{"formula": "cubic Y2O3", "sg": "Ia-3", "case": "Sb on Y's site, charge +2, on the Y site with 6 O at 2.28 Å, atom: Y with 6 O at 2.21 to 2.43 Å, 3.5 Å from the defect", "xc": "HSE06 ΔSCF on r2SCAN geometries", "remark": "such values missed their lab check, which had only other elements", "Y 3d core-level shift relative to the same site in the perfect crystal [eV]": 0.75, "Y 3d binding energy minus its site-averaged value in the defect-free lattice [eV]": 0.73}
{"formula": "amorphous Y2O3 film on amorphous SiO2", "case": "Y atom (bonded to 5 O at 2.14 to 2.32 Å; 2.1 Å into the amorphous Y2O3 from the interface) in a stack", "xc": "r2SCAN ΔSCF on HSE06 geometries", "remark": "atoms' shifts narrowly missed their lab check; one small model of the interface", "ΔBE(Y 3d) vs. the amorphous Y2O3 interior mean [eV]": 0.49}